Calculations on NiPtCo2 [Pmmm] with PET-OMat-S (machine-learned potential) yield an energy of formation of -0.05 eV/atom. Calculations on GaSr6P5 [P63/mcm] with optB88-vdW yield a hole mass (harmonic mean over directions) of 0.957 m_e. Measurements on MoAs2 (C2/m) find a band gap of 0 eV (a metal, no gap). Calculations on molybdenum diarsenide (MoAs2) [C2/m] (starting from the C2/m structure) with PBEsol yield a computed band gap of 0.00 eV. With WC, we obtain for FeB-type lanthanum monosilicide a density of states within about 0.2 eV of the Fermi level of 0.902 states/eV per atom. Calculations on VNaS2 [C2/m] (+4.5% (001) biaxial strain, out-of-plane dimension fixed) with PBEsol yield a net moment of 0.00 μB/atom. Calculations on RbLiFeO2 [C2/m] with PBE+U yield an energy of formation of -1.67 eV/atom. Calculations on Ni3CoFe2B6 [Amm2] ((010) plane strained biaxially by -0.75%) with PBEsol yield a longest distance from Co to its first shell of neighbours of 2.129 Å and a strain normal to the (010) plane of 0.959 %. With LDA, we obtain for GaIn5N6 [Cm] a lattice constant a of 12.64 Å, a lattice constant b of 3.433 Å, a lattice constant c of 8.174 Å, a density of 7.054 g/cm³, a mean distance to the nearest neighbour of 2.063 Å and a β of the conventional cell of 105.0 °. Calculations on Cs2Pb2Cl3I3 [P-4m2] with PBE yield a mean electron mass of 0.51 m_e. Calculations on Ga4In2P5As [Cm] (uniaxial strain ∥ [100]: -3.6%) with PET-OMAD-S+D3(BJ) (machine-learned potential) yield an energy relative to the unstrained cell of 8.844 meV/atom and a uniaxial stress, positive in tension of -3.556 GPa. With PET-OMat-S+D3(BJ) (machine-learned potential), we obtain for Cu2SeSO8 [Amm2] (-1% biaxial strain in the (001) plane) a volume of 11.5 Å³/atom. With r2SCAN+rVV10, we obtain for AlYBN3 [Cmcm] a hole mass (harmonic mean over directions) of 0.868 m_e. Calculations on BiAuCl4 [Cmmm] with rev-vdW-DF2 yield a mean electron mass of 0.44 m_e. Calculations on Nb4VC2N3 [P-6m2] with LDA (remark: doubtful: it includes the strain energy of another functional's geometry) yield an energy of formation of -1.03 eV/atom. Calculations on Mo4Ti4C5 [Cm] ((010) plane strained biaxially by -1%) with r2SCAN yield a volume of 11.9 Å³/atom. With HSE06, we obtain for Cd2HgS2Se [P3m1] a computed smallest direct gap of 1.173 eV.